Computed values

transition-state theory on r2SCAN+rVV10 run on unpassivated a-HfO₂ slab without adsorbates, tricarbonyl(trimethylenemethane)ruthenium adsorbed on a full inhibitor layer of (dimethylamino)trimethylsilane (bound by SiMe3(NMe2) → SiC3H9* + C2H6N*; 0.8 per nm²), simulation cell cross-section 1.19 nm² (remark: not checked against measurements; one patch of a glass that a learned potential made; with estimated vibrations) finished: Arrhenius activation energy of molecular desorption at 250 °C = 0.98 eV, lg(A/s⁻¹) for desorption of the undissociated molecule, T = 250 °C = 17.8, lg(k_des/s⁻¹), molecular desorption, T = 150 °C = 6.1, lg(k_des/s⁻¹), molecular desorption, T = 250 °C = 8.3, lg(k_des/s⁻¹), molecular desorption, T = 350 °C = 9.8
rev-vdW-DF2//r2SCAN+rVV10 run on bare TiN(100), reaction Mo(CO)6 → Mo(CO)5* + CO* at a full inhibitor layer of methanethiol (bound by MeSH → CH3S* + ½ H2; 6.2 per nm²), less one molecule per cell,, 1.78 nm² cell (remark: not checked against measurements) finished: ΔETS (vs. separated reactants) = 1.35 eV, activation barrier relative to the adsorbed state = 1.66 eV, change in transition-state energy due to the inhibitor (inhibited − uninhibited, most favorable site on each) = 1.92 eV, reaction energy before product desorption, relative to the separated reactants = 0.51 eV
transition-state theory on ωB97M-V//r2SCAN+rVV10 run on amorphous SiO₂ film surface with an areal OH density of 4.1/nm², MoO2Cl2 adsorbed on a full inhibitor layer of benzoic acid (bound by PhCOOH + OH* → C7H5O2* + H2O; 3.4 per nm²), less one molecule per cell,, simulation cell cross-section 1.45 nm² (remark: not checked against measurements; one patch of a glass that a learned potential made; the slab has a lower form; with estimated vibrations) finished: Arrhenius activation energy of molecular desorption at 400 °C = 0.94 eV
rev-vdW-DF2//r2SCAN+rVV10 run on clean tungsten (110) surface, reaction [C7H5O2]* + HfCl4 → Cl* + [C7H5O2]HfCl3* at a full inhibitor layer of benzoic acid (bound by PhCOOH → C7H5O2* + ½ H2; 2.0 per nm²), simulation cell cross-section 1.48 nm² (remark: not checked against measurements; a higher saddle may lie on the way; from a constrained structure, not a true saddle; the constraint may raise the top) finished: ΔETS (vs. separated reactants) = -0.17 eV, activation barrier relative to the adsorbed state = 0.51 eV